| formula | symmetry | case | method | remark | result |
|---|---|---|---|---|---|
| Ta4SiCN2 | Pmm2 | - | GGA-PBEsol | doubtful: the average over energy may be far from the value at the Fermi level itself, and can even change the other way | near-Fermi-level density of states (DOS, window half-width ≈ 0.2 eV) 0.333 states/eV per atom |
| ScRhCu₂ | P4/mmm | - | DFT-LDA | - | near-Fermi-level density of states (DOS, window half-width ≈ 0.2 eV) 0.177 states/eV per atom; average electron speed at the Fermi level 5.037 10⁵ m/s |
| Ti₂W₃N₅ | P-6m2 | - | r2SCAN meta-GGA | - | near-Fermi-level density of states (DOS, window half-width ≈ 0.2 eV) 0.276 states/eV per atom |
| V3PtB4 | Pmmm | - | BLYP | - | near-Fermi-level density of states (DOS, window half-width ≈ 0.2 eV) 0.811 states/eV per atom |
| NiAgSn | I4/mmm | - | WC | - | near-Fermi-level density of states (DOS, window half-width ≈ 0.2 eV) 0.664 states/eV per atom |
| La₃RuZn₂ | P4/mmm | -0.8% biaxial strain in the (001) plane | HISS | - | near-Fermi-level density of states (DOS, window half-width ≈ 0.2 eV) 0.800 states/eV per atom; strain-induced change in total energy 0.634 meV per atom; average of the two in-plane principal stresses (tension taken as positive) -0.657 GPa |
| LaScSb | I4/mmm | - | M06-SX | - | near-Fermi-level density of states (DOS, window half-width ≈ 0.2 eV) 0.544 states/eV per atom |
| PtAg3 | P4/mmm | - | HSE12s | - | near-Fermi-level density of states (DOS, window half-width ≈ 0.2 eV) 0.266 states/eV per atom; average electron speed at the Fermi level 12.14 10⁵ m/s |
| ordered TiIn₀.₂Al₀.₈ | P4/mmm | - | r2SCAN meta-GGA | - | near-Fermi-level density of states (DOS, window half-width ≈ 0.2 eV) 0.787 states/eV per atom |
| Cu₂HgGeSe₂Te₂ | Fmm2 | - | r2SCAN meta-GGA | - | near-Fermi-level density of states (DOS, window half-width ≈ 0.2 eV) 0.072 states/eV per atom |
| Nb2CSi | Imm2 | - | HSE06 hybrid DFT | doubtful: the cells may differ in a second way, such as a distortion that only some of them made, so their differences needn't come from the stated change | near-Fermi-level density of states (DOS, window half-width ≈ 0.2 eV) 0.136 states/eV per atom |
| TaWB | Cmcm | - | optB86b-vdW | - | near-Fermi-level density of states (DOS, window half-width ≈ 0.2 eV) 0.307 states/eV per atom |